Calculated properties

Cmcm InVO4(011) on Pnma LaYO3(110) / r2SCAN+rVV10 / work of separation 2.12 J/m2 / shortest nearest-neighbour distance across the interface 2.09 angstrom / interfacial dipole shift 2.30 eV
Im-3m Cr(111) on Fm-3m Cu(111), fit 3 / r2SCAN+rVV10 / work of separation 2.97 J/m2 / shortest nearest-neighbour distance across the interface 2.30 angstrom / work function of the film minus that of the substrate -1.11 eV
Pnnm CrB4(001) on Pc Ag2ZnSiO4(010) / r2SCAN+rVV10 (remark: this method failed a lab check: work of separation) / work of separation 2.40 J/m2
Immm Na2PtO2(001) on Pa-3 RuTe2(110) / r2SCAN+rVV10 / work of separation 0.499 J/m2 / shortest nearest-neighbour distance across the interface 3.08 angstrom / interfacial dipole shift -1.87 eV